Al$_{24.5}$Si$_{10.6}$B$_{5.7}$O$_{44.4}$N$_{14.8}$ glass by DFT-r2SCAN (remark: a learned potential made the glass) -> static dielectric constant 7.93
GeAsSe glass (atomic ratio Ge:As:Se = 5:17:78) by r2SCAN with HSE06's shift (remark: a learned potential made the glass) -> refractive index at 1550 nm 2.657
amorphous Ta94Ti6 oxide by DFT-r2SCAN (remark: a learned potential made the glass) -> static dielectric constant 19.5
amorphous Zn46Si19In18Mg17 oxide by r2SCAN+rVV10 (remark: a learned potential made the glass) -> density 4.779 g/cm³, Young's modulus 95.7 GPa, mean coordination of the cations 4.52, mean bond length 1.974 Å, formation energy -2.16 eV/atom
amorphous Ge15Te59Se26 by r2SCAN with HSE06's shift (remark: a learned potential made the glass; this method failed a lab check: Tauc gap, between like materials) -> calculated Tauc gap 0.773 eV
amorphous Hf66Y21Si13 oxide by r2SCAN with HSE06's shift (remark: a learned potential made the glass) -> calculated Tauc gap 5.63 eV, refractive index at 633 nm 1.998
Zr$_{30}$Hf$_{5.2}$Si$_{1.9}$O$_{40.9}$N$_{22}$ glass by r2SCAN+rVV10 (remark: a learned potential made the glass) -> density 5.993 g/cm³, Young's modulus 145 GPa, mean coordination of the cations 5.97, mean bond length 2.132 Å, formation energy -2.88 eV/atom
Si$_{20.4}$Al$_{12.6}$P$_{2.1}$O$_{64.9}$ glass by r2SCAN with HSE06's shift (remark: a learned potential made the glass) -> calculated Tauc gap 6.64 eV, refractive index at 633 nm 1.499
Sn$_{26.3}$Ga$_{4.8}$Hf$_{3.1}$O$_{65.9}$ glass by r2SCAN+rVV10 (remark: a learned potential made the glass) -> density 6.708 g/cm³, Young's modulus 128 GPa, mean coordination of the cations 5.79, mean bond length 2.057 Å, formation energy -1.95 eV/atom
amorphous Al65Ti19La16 oxide by r2SCAN+rVV10 (remark: a learned potential made the glass) -> density 3.979 g/cm³, Young's modulus 123 GPa, mean coordination of the cations 5.16, mean bond length 1.998 Å, formation energy -3.34 eV/atom
Zr$_{18.5}$Hf$_{13}$Ba$_{2.7}$O$_{65.8}$ glass by r2SCAN+rVV10 (remark: a learned potential made the glass) -> density 6.915 g/cm³, Young's modulus 129 GPa, mean coordination of the cations 6.59, mean bond length 2.198 Å, formation energy -3.66 eV/atom
GeSeS glass (atomic ratio Ge:Se:S = 31:48:21) by r2SCAN with HSE06's shift (remark: a learned potential made the glass; this method failed a lab check: Tauc gap, between like materials) -> calculated Tauc gap 1.68 eV
non-crystalline CoZr (atomic ratio Co:Zr = 86:14) by DFT-r2SCAN (remark: a learned potential made the glass) -> density 8.487 g/cm³, mean bond length 2.604 Å, formation energy -0.00312 eV/atom
amorphous Hf69Sc31 oxynitride with 23% N by r2SCAN+rVV10 (remark: a learned potential made the glass) -> density 8.145 g/cm³, Young's modulus 152 GPa, mean coordination of the cations 5.98, mean bond length 2.121 Å, formation energy -3.25 eV/atom
Hf$_{18.1}$Sr$_{14.5}$Mg$_{5.2}$Al$_{2.4}$O$_{59.7}$ glass by r2SCAN+rVV10 (remark: a learned potential made the glass) -> density 6.459 g/cm³, Young's modulus 94.0 GPa, mean coordination of the cations 5.85, mean bond length 2.260 Å, formation energy -3.46 eV/atom
amorphous Pb23Te77 oxide by DFT-r2SCAN (remark: a learned potential made the glass) -> static dielectric constant 26.2
Si$_{17.6}$Al$_{9.5}$P$_{6.8}$O$_{66.2}$ glass by r2SCAN with HSE06's shift (remark: a learned potential made the glass) -> calculated Tauc gap 7.18 eV, refractive index at 633 nm 1.478
La$_{16.8}$Si$_{13.1}$Al$_{7.5}$O$_{62.6}$ glass by r2SCAN+rVV10 (remark: a learned potential made the glass) -> density 4.564 g/cm³, Young's modulus 77.0 GPa, mean coordination of the cations 5.50, mean bond length 2.186 Å, formation energy -3.43 eV/atom
amorphous Fe45B21Hf20Ni14 by DFT-r2SCAN (remark: a learned potential made the glass) -> density 9.774 g/cm³, mean coordination 11.9, mean bond length 2.566 Å, formation energy -0.126 eV/atom
AsSeS glass (atomic ratio As:Se:S = 25:51:24) by r2SCAN with HSE06's shift (remark: a learned potential made the glass) -> refractive index at 1550 nm 2.621
amorphous Ti81Si19 oxide by r2SCAN+rVV10 (remark: a learned potential made the glass) -> density 3.539 g/cm³, Young's modulus 106 GPa, mean coordination of the cations 5.20, mean bond length 1.882 Å, formation energy -3.21 eV/atom
amorphous Si44Y28Mg20Al8 oxynitride with 17% N by DFT-HSE06 (remark: a learned potential made the glass) -> calculated gap with tail states 4.60 eV
amorphous Hf56Ti23Si21 oxide by r2SCAN+rVV10 (remark: a learned potential made the glass) -> density 6.705 g/cm³, Young's modulus 121 GPa, mean coordination of the cations 5.64, mean bond length 1.999 Å, formation energy -3.44 eV/atom
Ti$_{17.5}$Al$_{10.5}$Hf$_7$O$_{64.9}$ glass by r2SCAN with HSE06's shift (remark: a learned potential made the glass) -> calculated Tauc gap 4.15 eV, refractive index at 633 nm 2.153
Zr$_{22.3}$Ti$_{11}$O$_{66.7}$ glass by r2SCAN with HSE06's shift (remark: a learned potential made the glass) -> calculated Tauc gap 4.30 eV, refractive index at 633 nm 2.260
amorphous Hf59Nb19La12Zr10 oxide by r2SCAN with HSE06's shift (remark: a learned potential made the glass) -> calculated Tauc gap 4.52 eV, refractive index at 633 nm 2.135
InGeSe glass (atomic ratio In:Ge:Se = 7:25:68) by r2SCAN+rVV10 (remark: a learned potential made the glass) -> density 4.379 g/cm³, Young's modulus 18.3 GPa, mean coordination 2.75, mean bond length 2.439 Å, formation energy -0.247 eV/atom
Zr$_{20.9}$Ti$_{7.9}$La$_{5.5}$O$_{65.8}$ glass by DFT-r2SCAN (remark: a learned potential made the glass) -> static dielectric constant 22.9
amorphous In73Ge27 oxide by r2SCAN with HSE06's shift (remark: a learned potential made the glass) -> calculated Tauc gap 2.38 eV, refractive index at 633 nm 2.025
Si$_{25.6}$Al$_{6.6}$B$_{6.6}$O$_{41.6}$N$_{19.6}$ glass by DFT-r2SCAN (remark: a learned potential made the glass) -> static dielectric constant 5.40
GeSiSe glass (atomic ratio Ge:Si:Se = 29:19:52) by r2SCAN with HSE06's shift (remark: a learned potential made the glass; this method failed a lab check: Tauc gap, between like materials) -> calculated Tauc gap 1.13 eV
non-crystalline CoFeTa (atomic ratio Co:Fe:Ta = 65:18:17) by DFT-r2SCAN (remark: a learned potential made the glass) -> density 10.71 g/cm³, mean coordination 12.6, mean bond length 2.601 Å, formation energy 0.0575 eV/atom